LAK ΔSCF on r²SCAN geometries predicts that an O atom (neighbours Ga at 1.88 Å (which has 3 O), In at 2.10 Å (5 O), In at 2.14 Å (5 O); 2.59 Å from the defect) at an O vacancy with one H 2.7 Å away (charge -1; as H on metal; the missing O was bonded to 3 In; the metals nearest to the vacant site are Ga at 1.6 Å, In at 2.1 Å, In at 2.1 Å, In at 2.2 Å and In at 3.9 Å) in amorphous multicomponent oxide with In, Ga and Zn cations in a mole ratio of 10:1:1 (remark: not checked against measurements; a learned potential made the glass; it may ionize in a larger cell; metals trap two of the electrons, and in HSE06 such forms are almost never as stable as charge +1; without the cell's charged background, about 0.2 eV higher per unit of positive charge) has a core-electron binding energy shift ΔCEBE of O 1s from the O mean in the defect-free film of -0.42 eV.
r²SCAN ΔSCF gives P<sub>Si</sub>-Al<sub>Si</sub> in sinoite (Si<sub>2</sub>N<sub>2</sub>O) (charge 0, atom: O with 1 P at 1.52 Å and 1 Al at 1.77 Å, 1.5 Å from the defect) (remark: such values missed their lab check) an E<sub>B</sub>(O 1s) − E<sub>B</sub>(O 1s, perfect crystal) of 0.37 eV, an initial-state component of the oxygen 1s XPS chemical shift, referenced to the defect-free host of 0.38 eV and a core-hole screening component of the oxygen 1s XPS chemical shift vs. the defect-free crystal of -0.01 eV.
HSE06 ΔSCF on r²SCAN geometries gives La on Hf's site next to Ta on Hf's site in HfZrO4 [Pc] (polar orthorhombic phase, Hf and Zr in alternate (001) planes, charge -2, atom: O with 1 Ta at 2.06 Å, 2 Zr at 2.09 to 2.33 Å, 1 La at 2.29 Å and 2 O at 2.36 to 2.40 Å, 2.1 Å from the defect) (remark: such values missed their lab check; the ground state's spin is unsure) an O 1s core-level shift relative to the same site in the perfect crystal of -0.22 eV and an O 1s core-level binding energy shift relative to the average over O sites in the perfect crystal of -0.46 eV.
PBEsol ΔSCF on r²SCAN geometries gives Be on C's site next to O on C's site in C [Fd-3m] (charge 0, atom: O with 3 C at 1.59 to 1.60 Å and 1 Be at 1.68 Å, part of the defect) (remark: such values missed their lab check; one k-point can split like atoms by about 0.3 eV) an O 1s core-level shift with respect to the oxygen interstitial in the 0 charge state of 2.93 eV.
RPBE ΔSCF on r²SCAN+rVV10 geometries gives an O atom (bonded to 3 Rh of the surface) of the adsorbed product of the step OMe* → O* + CH3* (earlier: OMe is adsorbed alone) on clean Rh(111) surface (adsorbate coverage of 1.01 per nm²) (remark: not checked against measurements; the product may have lower forms) a core-level O 1s binding-energy shift (relative to O bonded to H and C in gaseous MeOH, after adding the adsorbate-free surface's work function) of -4.22 eV.
r²SCAN ΔSCF gives an O atom (of a hydroxyl; neighbours In at 2.15 Å (which has 5 O), In at 2.34 Å (6 O), In at 2.37 Å (6 O); H at 0.975 Å; 0.98 Å from the defect) at interstitial H (charge -1; as a hydroxyl; nearest metals In at 2.5 Å, In at 2.5 Å, In at 2.8 Å, In at 3.0 Å and In at 3.3 Å) in indium gallium oxide (amorphous, 3 In per 1 Ga) (remark: a learned potential made the glass; it may ionize in a larger cell; metals trap two of the electrons, and in HSE06 such forms are almost never as stable as charge +1; includes a lasting rearrangement of the glass; without the cell's charged background, about 0.2 eV higher per unit of positive charge) a core-electron binding energy shift ΔCEBE of O 1s from the O mean in the defect-free film of 1.56 eV.
r²SCAN ΔSCF predicts that Vac<sub>O</sub>-F<sub>O</sub> in rutile (TiO<sub>2</sub>) (charge +3, atom: O with 3 Ti at 1.76 to 2.03 Å, 2.8 Å from the defect) (remark: such values missed their lab check) has an E<sub>B</sub>(O 1s) − E<sub>B</sub>(O 1s, perfect crystal) of 0.65 eV, an initial-state component of the oxygen 1s XPS chemical shift, referenced to the defect-free host of 0.50 eV and a core-hole screening component of the oxygen 1s XPS chemical shift vs. the defect-free crystal of 0.15 eV.
r²SCAN ΔSCF gives an O atom (of a hydroxyl; neighbours Ga at 1.93 Å (which has 4 O), Ga at 1.98 Å (5 O); H at 1.003 Å; 1.0 Å from the defect) at interstitial H (charge +1; as a hydroxyl; nearest metals Ga at 2.3 Å, Ga at 2.4 Å, Ga at 2.7 Å, Ga at 3.0 Å and Ga at 3.0 Å) in amorphous multicomponent oxide with In, Ga and Zn cations in a mole ratio of 1:4:1 (remark: a learned potential made the glass; without the cell's charged background, about 0.2 eV higher per unit of positive charge) a core-electron binding energy shift ΔCEBE of O 1s from the O mean in the defect-free film of 1.25 eV.
HSE06 ΔSCF on r²SCAN geometries predicts that an O atom (neighbours Ga at 1.88 Å (which has 4 O), In at 2.06 Å (5 O), In at 2.30 Å (6 O); 2.24 Å from the defect) at an O vacancy (charge +2; the missing O was bonded to 2 In and 1 Ga; nearest metals Ga at 2.0 Å, In at 2.2 Å, In at 2.5 Å, Ga at 3.3 Å and Zn at 3.6 Å) in amorphous multicomponent oxide with In, Ga and Zn cations in a mole ratio of 2:1:2 (remark: not checked against measurements; a learned potential made the glass; includes a lasting rearrangement of the glass; without the cell's charged background, about 0.2 eV higher per unit of positive charge) has a core-electron binding energy shift ΔCEBE of O 1s from the O mean in the defect-free film of 0.27 eV.
HSE06 ΔSCF on r²SCAN geometries gives an O atom (neighbours Zn at 1.96 Å (which has 4 O), In at 2.03 Å (4 O), In at 2.07 Å (5 O)) in amorphous multicomponent oxide with In, Ga and Zn cations in a mole ratio of 1:1:2 (non-defective cell, melt-quench realization 8) (remark: not checked against measurements; a learned potential made the glass) a core-electron binding energy shift ΔCEBE of O 1s from the O mean in the defect-free film of -0.29 eV.
PBEsol ΔSCF on HSE06 geometries gives an O atom (bonded to 1 H at 0.97 Å, 1 Zn at 2.01 Å and 1 Sn at 2.02 Å; bonded to the added H and Sn; 1.5 Å into the amorphous InGa3Zn2O8 from the interface) at Sn on Ga's site with added H (charge +2; 0.6 Å into the amorphous InGa3Zn2O8 from the interface) in a stack of amorphous Al2O3 on amorphous InGa3Zn2O8 (remark: atoms' shifts narrowly missed their lab check; one small model of the interface; includes a wider rearrangement of the stack; an unsure alignment) a defect-induced shift in the O 1s binding energy of the same atom of 1.27 eV, an O 1s ΔBE, initial-state part (with defect minus without, same atom) of 0.81 eV and a final-state component of the O 1s CLS vs. the same atom in the defect-free cell of 0.46 eV.
PBEsol ΔSCF on r²SCAN geometries predicts that an added O atom (bonded to 1 Hf at 2.07 Å and 4 Ta at 2.16 to 2.64 Å; 0.9 Å outside the electrode's outer plane) at O on N's site (0.9 Å outside the electrode's outer plane) in a stack of amorphous HfO<sub>2</sub> sandwiched between TaN(001) electrodes with 4.8 additional O atoms/nm² (remark: atoms' shifts narrowly missed their lab check; one small model of the interface; the stack has a lower, rebuilt form; the shift's zero is unsure by a few tenths of an eV) has an O 1s XPS chemical shift from the mean binding energy 3–5.5 Å from the metal electrode in defect-free amorphous HfO<sub>2</sub> of 0.20 eV, an initial-state component of the O 1s CLS vs. the mean line in defect-free a-HfO<sub>2</sub> at 3–5.5 Å from the metal of 0.93 eV and a final-state contribution to the O 1s core-level shift relative to the average line 3 to 5.5 Å from the metal in defect-free amorphous HfO<sub>2</sub> of -0.73 eV.